Within GGA-PBE, ordered Ga1.5Al0.5AsBi (space group Pm, monoclinic) (under biaxial strain of +2% in the (001) plane) is found to have a density of states within about 0.2 eV of the Fermi energy of 0.087 states/eV per atom, a strain energy of 6.658 meV/atom and an average in-plane stress (σxx + σyy)/2 (tensile > 0) of 1.875 GPa. Within GGA-PBE, TiWGe2Si2 (space group C2) is found to have a density of states within about 0.2 eV of the Fermi energy of 0.355 states/eV per atom. Within MS2, fluorite-type magnesium hydride is found to have a density of states within about 0.2 eV of the Fermi energy of 0.055 states/eV per atom and an E − E_rutile of 114.0 meV/atom. Within GGA-PBEsol, a sheet of V3SnS8 (remark: doubtful) is found to have a density of states within about 0.2 eV of the Fermi energy of 0.552 states/eV per atom. MgY2NiAg (space group Cmmm, orthorhombic) (under biaxial strain of +3% in the (100) plane) was studied in optB88-vdW (remark: doubtful), where its density of states within about 0.2 eV of the Fermi energy equals 0.790 states/eV per atom. Within GGA-PBEsol, SrCuNiAs2 (space group I-4m2, tetragonal) is found to have a density of states within about 0.2 eV of the Fermi energy of 0.379 states/eV per atom. Within revTPSS, Pd3Co3Si2Ge (space group Pm) is found to have a density of states within about 0.2 eV of the Fermi energy of 0.663 states/eV per atom, a spin polarization around the Fermi energy of -49.38 % and a maximum site-projected spin moment of 1.276 μ_B. Ni (space group Fm-3m) was studied in r²SCAN, where its density of states within about 0.2 eV of the Fermi energy equals 1.264 states/eV per atom, its Fermi-surface average of vF equals 3.461 10⁵ m/s, its spin polarization around the Fermi energy equals -77.62 % and its maximum site-projected spin moment equals 0.759 μ_B. When it is measured, the ordered moment is 0.6 μB (fcc, for Ni, 0 K, neutron diffraction). NiZnSe2 (space group R-3m, rhombohedral) (-2.4% (0001) biaxial strain, out-of-plane dimension fixed) was studied in GGA-PBE, where its density of states within about 0.2 eV of the Fermi energy equals 0.582 states/eV per atom, its Fermi-surface average of vF equals 5.246 10⁵ m/s, its strain energy equals 12.61 meV/atom and its average in-plane stress (σxx + σyy)/2 (tensile > 0) equals -5.179 GPa. Within RPBE, VTiCN (space group R3m, rhombohedral) (-1% uniaxial strain parallel to [1-100]) is found to have a density of states within about 0.2 eV of the Fermi energy of 0.405 states/eV per atom and a Fermi-surface average of vF of 4.399 10⁵ m/s. Within GGA-PBEsol, Ni2PtPd (space group Pmmm, orthorhombic) is found to have a density of states within about 0.2 eV of the Fermi energy of 1.497 states/eV per atom, a Fermi-surface average of vF of 2.575 10⁵ m/s, a spin polarization around the Fermi energy of -60.45 % and a maximum site-projected spin moment of 0.774 μ_B. Within GGA-PBE, Co3NiSi2 (space group Amm2) is found to have a density of states within about 0.2 eV of the Fermi energy of 0.877 states/eV per atom, a spin polarization around the Fermi energy of -29.77 % and a maximum site-projected spin moment of 0.790 μ_B. Within GGA-PBEsol, RuCuAl4 (space group P4/mmm, tetragonal) (under biaxial strain of +2% in the (001) plane) is found to have a density of states within about 0.2 eV of the Fermi energy of 0.352 states/eV per atom, a strain energy of 8.443 meV/atom and an average in-plane stress (σxx + σyy)/2 (tensile > 0) of 4.052 GPa. Within GGA-PBE, ordered Ba0.5Ca0.5Sb2 (space group Pm, monoclinic) (under biaxial strain of -0.8% in the (001) plane) is found to have a density of states within about 0.2 eV of the Fermi energy of 0.233 states/eV per atom, a strain energy of 0.764 meV/atom and an average in-plane stress (σxx + σyy)/2 (tensile > 0) of -0.465 GPa. SnMoS4 (space group P3m1, trigonal) was studied in rev-vdW-DF2, where its density of states within about 0.2 eV of the Fermi energy equals 0.228 states/eV per atom. Within GGA-PBEsol, Au3Cd2 (space group C2/m, monoclinic) is found to have a density of states within about 0.2 eV of the Fermi energy of 0.268 states/eV per atom. TaGe (space group I-4m2) (on the lattice of GaGe) was studied in GGA-PBEsol, where its density of states within about 0.2 eV of the Fermi energy equals 0.644 states/eV per atom. Within DFT-LDA, TiNb3C2N2 (space group P-6m2) is found to have a density of states within about 0.2 eV of the Fermi energy of 0.436 states/eV per atom. B4AlP4As (space group Imm2, orthorhombic) was studied in r²SCAN, where its density of states within about 0.2 eV of the Fermi energy equals 0.111 states/eV per atom. Ti2P4S (space group P-6m2, hexagonal) was studied in LAK, where its density of states within about 0.2 eV of the Fermi energy equals 0.596 states/eV per atom. germanium was studied in GGA-PBE (remark: doubtful), where its density of states within about 0.2 eV of the Fermi energy equals 0.014 states/eV per atom. CoNiAl (space group F-43m, cubic) was studied in LAK, where its density of states within about 0.2 eV of the Fermi energy equals 1.204 states/eV per atom, its Fermi-surface average of vF equals 2.570 10⁵ m/s, its spin polarization around the Fermi energy equals -69.16 % and its maximum site-projected spin moment equals 2.017 μ_B. ScNbSn4 (space group I422, tetragonal) (under biaxial strain of +1.5% in the (110) plane) was studied in GGA-PBEsol, where its density of states within about 0.2 eV of the Fermi energy equals 0.766 states/eV per atom, its strain energy equals 4.441 meV/atom and its average in-plane stress (σxx + σyy)/2 (tensile > 0) equals 2.076 GPa. Within rev-vdW-DF2, FeSe (space group P4/nmm) (on the lattice of FeS) is found to have a density of states within about 0.2 eV of the Fermi energy of 0.802 states/eV per atom and a Fermi-surface average of vF of 2.485 10⁵ m/s. ReMoS3Se (space group P3m1, trigonal) was studied in GGA-PBEsol, where its density of states within about 0.2 eV of the Fermi energy equals 0.401 states/eV per atom. Within DFT-LDA, Fe5Co4Pt (space group P4/mmm, tetragonal) is found to have a density of states within about 0.2 eV of the Fermi energy of 0.903 states/eV per atom, a spin polarization around the Fermi energy of -59.01 % and a maximum site-projected spin moment of 2.695 μ_B. Ca2GaSn (space group Amm2, orthorhombic) was studied in rev-vdW-DF2, where its density of states within about 0.2 eV of the Fermi energy equals 0.330 states/eV per atom and its Fermi-surface average of vF equals 4.340 10⁵ m/s. Within GGA-PBEsol, HfTaCSi (space group P4/mmm, tetragonal) is found to have a density of states within about 0.2 eV of the Fermi energy of 0.396 states/eV per atom and a Fermi-surface average of vF of 5.702 10⁵ m/s. WGeSi (space group I4mm) was studied in GGA-PBE, where its density of states within about 0.2 eV of the Fermi energy equals 0.179 states/eV per atom and its Fermi-surface average of vF equals 4.714 10⁵ m/s. Within GGA-PBEsol, TiMnPb2Si2 (space group C2/m, monoclinic) is found to have a density of states within about 0.2 eV of the Fermi energy of 0.697 states/eV per atom, a spin polarization around the Fermi energy of -26.77 % and a maximum site-projected spin moment of 3.510 μ_B. ZnGePAs (space group P3m1, trigonal) was studied in GGA-PBEsol, where its density of states within about 0.2 eV of the Fermi energy equals 0.111 states/eV per atom, its VRH shear modulus G equals 34.53 GPa, its VRH Young's modulus equals 88.88 GPa, its second-order elastic constant C11 equals 126.9 GPa, its second-order elastic constant C12 equals 60.08 GPa and its second-order elastic constant C13 equals 26.85 GPa. PtPdAuIn (space group Pmm2, orthorhombic) (under biaxial strain of +0.5% in the (001) plane) was studied in GGA-PBE, where its density of states within about 0.2 eV of the Fermi energy equals 0.293 states/eV per atom, its Fermi-surface average of vF equals 8.173 10⁵ m/s, its strain energy equals 0.560 meV/atom and its average in-plane stress (σxx + σyy)/2 (tensile > 0) equals 0.990 GPa.